Simulation summary

Formula  Theory  P-N internuclear distance to the outgoing ligand in the undissociated reactant [Å]  Total WMBO to the leaving ligand  Relaxed bond stiffness (inverse compliance) of the bond being cleaved [N/m]  q_Bader(leaving ligand) in the reactant [e]  Electronic dissociation energy to unrelaxed fragments [kJ mol⁻¹]
gas-phase reaction PCl2(NH2) → PCl2 + NH2  PBE0-D3(BJ)  1.663  1.03  403  -0.67  354
gas-phase reaction PH2(NEtMe) → PH2 + NEtMe  PBE0-D3(BJ)  1.697  0.96  374  -0.68  292
the gas-phase reaction PCl2(NHtBu) → PCl2 + NHtBu  PBE0-D3(BJ)  1.657  1.05  445  -0.64  337